First-principles data

monoclinic zirconia, nearest-neighbor F<sub>O</sub>–Ga<sub>Zr</sub> pair, charge -1, spin 1/2, on the O site with 3 Zr at a mean 2.09 Å, about C1 symmetry, nucleus: Zr with 7 O at 2.03 to 2.30 Å, 3.44 Å from the atom with the most spin by DD-PBE0 on HSE06 geometries (remark: this charge is never the stable one) -> quadrupole coupling eQVzz/h of ⁹¹Zr -29.5 MHz, net spin on the atom (in its Voronoi cell) 0.018 electrons
ordered Hf<sub>0.5</sub>Zr<sub>0.5</sub>O<sub>2</sub> [Pc, monoclinic], nearest-neighbor C<sub>O</sub>–La<sub>Hf</sub> pair, polar orthorhombic phase, Hf and Zr in alternate (001) planes, charge 0, spin 1/2, on the O site with 2 Hf and 2 Zr at a mean 2.19 Å, about C1 symmetry, nucleus: Zr with 7 O at 2.00 to 2.58 Å and 1 C at 2.15 Å, 2.15 Å from the atom with the most spin by HSE06 hybrid DFT (remark: this charge is never the stable one; the sign means little, as η is near 1) -> quadrupole coupling eQVzz/h of ⁹¹Zr -39.4 MHz, field-gradient asymmetry η 0.99